## Fe3Ni2 (I4/mmm)
PBEsol+DMFT results
maximum long-time d-shell magnetic moment in the paramagnetic phase: 2.135 μB
max. instantaneous d moment: 2.516 μB

## NbCoSe2 (P-4m2), +2.4% biaxial strain in the (001) plane
PBEsol+DMFT results
maximum long-time d-shell magnetic moment in the paramagnetic phase: 0.526 μB
max. instantaneous d moment: 1.718 μB
QP mass enhancement: 1.655

## NiAs-type NbS (P63/mmc), -2.25% uniaxial strain along [11-20]
PBEsol+DMFT results
maximum long-time d-shell magnetic moment in the paramagnetic phase: 0.137 μB
max. instantaneous d moment: 1.692 μB
QP mass enhancement: 1.124

## Mo3IrN (Pm-3m)
PBEsol+DMFT results
maximum long-time d-shell magnetic moment in the paramagnetic phase: 0.109 μB
max. instantaneous d moment: 1.758 μB
QP mass enhancement: 1.114